Simulation summary

crystal  space group  case  lab value  method  remark  electron effective mass m* [m₀]
Ga2Hf2O7  C2/m  -  -  r2SCAN+rVV10  -  0.43
C26H10N4S4  P-1, #2  -  -  r2SCAN+rVV10  doubtful  1.30
magnesium boron nitride  P4/mmm, #123  -  -  MS1  -  0.29
In3Al2PSb4  Cm, #8  -  -  PBEsol  doubtful: the gap is so narrow that the bands may be inverted  0.03
pyrite-type GeN2  -  +1% isotropic strain within the (001) plane  -  MS2  -  0.51
HfGeN2O  Cc, #9  -1% isotropic strain within the (001) plane  -  PBEsol  -  0.62
Li2InBS4  Ama2, #40  -  -  SCAN+rVV10  -  0.23
PbHg2S2Se  Cmc21, #36  -  -  SOGGA11  -  1.87
TeAsBr  C2/m, #12  with the lattice vectors of TeAsI  -  LAK  -  0.32
GaAl5SbAs5  Pmm2, #25  -  -  PBEsol+D3(BJ)  -  0.20
chromium(II) oxide  P42/mmc, #131  -1.6% isotropic strain within the (001) plane  -  PBEsol  -  0.54
Cu4I3Cl  P-43m, #215  -1.5% equibiaxial strain in (001), other strain components zero  -  GLLB-SC  -  0.21
Mg2HfZrN4  P2/m, #10  -  -  rev-vdW-DF2  doubtful  0.37
Zn2Si2P3Sb  C2, #5  with the lattice vectors of Zn2Si2As3Sb  -  HSE06  -  0.20
CuAlTe2  I-42d  -1.5% uniaxial strain along [001]  -  HSE06  -  0.14
KBaSb  P-62m, #189  -  -  AM05  -  0.16
Ge2H6O2S  Cmcm  -  -  LAK  -  0.75
C13H12Cl2N2OZn  P-1, #2  at 2 GPa  -  PBEsol+D3(BJ)  -  4.91
Sc3Ga2N5  I-4m2, #119  -1.2% isotropic strain within the (001) plane  -  mBJ  -  1.18
MgCdZnHgS4  Pmm2, #25  -  -  PBEsol+D3(BJ)  -  0.15
Tl2GeSe3  P-1, #2  +1.5% isotropic strain within the (001) plane  -  PBEsol  -  0.49
Cd2Zn2SeTe3  P-4m2, #115  -  -  r2SCAN  -  0.10
Ga2B3N5  Cm  +0.75% biaxial strain in the (010) plane  -  r2SCAN  -  0.44
cinnabar (HgS)  P3221  -  HgS (β, F-43m): electron mass = 0.028 m_e  optPBE-vdW  -  0.73